{"formula": "TlMn2Cl6", "sg": "P-31m", "xc": "r2SCAN+U+rVV10", "mass per unit volume [g/cm³]": 3.92, "energy above the convex hull of competing phases [meV per atom]": 49, "D(E_F) [per eV per atom]": 0.09}
{"formula": "Zr2CuSi4", "sg": "Cmcm", "xc": "r2SCAN+rVV10", "mass per unit volume [g/cm³]": 5.35, "energy above the convex hull of competing phases [meV per atom]": 6, "atomisation energy per atom [eV/atom]": 5.66, "D(E_F) [per eV per atom]": 0.27}